| compound | symmetry | theory | calculated bandgap energy [eV] |
|---|---|---|---|
| trigonal CdScPuO6 | #163 | HSE06 | 2.76 |